Calculations on the $\mathrm{Mn_{Ni}}$ defect in rhombohedral Ca$_2$Rh$_3$Ni (space group R-3m, rhombohedral) (1 of 4 replaced) with AM05 (remark: doubtful: it includes the strain energy of another functional's geometry) yield an energy of substitution of 0.29 eV. With PET-OMat-S (machine-learned potential), we obtain for tetragonal Y$_4$ZnAl (space group P4/mmm, tetragonal) an elastic stiffness coefficient c$_{44}$ of 40.18 GPa, a Poisson's ratio from the Hill-averaged bulk and shear moduli of 0.273, a longitudinal wave speed c$_L$ in a polycrystal of 4.236 km s⁻¹, a transverse wave speed c$_T$ in a polycrystalline solid of 2.367 km s⁻¹ and a Debye temperature from elastic constants of 262.6 K.